Simulation summary

formula	symmetry	theory	remark	highest optical phonon frequency at Γ [1/cm]
Ti3NbNi2	P4/mmm, #123	PBEsol	without LO-TO splitting	300
CoCu	Pm-3m, #221	LDA	without LO-TO splitting	291
Pd3Ag2Pb	Cmmm, #65	PET-OMat-S (machine-learned potential)	without LO-TO splitting	167
Cs2LiNF6	Fm-3m, #225	PBEsol	without LO-TO splitting	453